the reaction PtCl2(CO)2* → PtCl2(CO)* + CO* on Si-terminated PtSi(011) (axes b < a < c) precovered with 17.7 Pt per nm², 1.58 nm² cell; rev-vdW-DF2 (remark: the surface itself rearranges); Pt-C distance in the transition state (breaking bond): 2.31 Å; magnitude of the transition state's imaginary frequency (rigid slab): 135 cm-1; net Bader charge on the adsorbate in the transition state: -0.47 e; zero-point correction to the forward barrier: -0.01 eV